## amorphous InGaZnO4 of low density (5.53 g/cm³), Ga atom (bonded to 4 O; 3.65 Å from the defect) at an O vacancy (charge +2; the missing O was bonded to 2 In and 2 Ga; nearest metals In at 2.3 Å, Ga at 2.5 Å, In at 2.6 Å, Ga at 3.0 Å and Ga at 3.3 Å)
r2SCAN results
remark: not checked against measurements; a learned potential made the glass; without the cell's charged background, about 0.2 eV higher per unit of positive charge; with the core hole its sign may differ
initial-state Ga 1s core-level binding energy shift relative to the Ga average in the defect-free film: 0.32 eV
initial-state Ga 1s core-level shift (CLS) from the same atom's binding energy in the pristine structure: 0.24 eV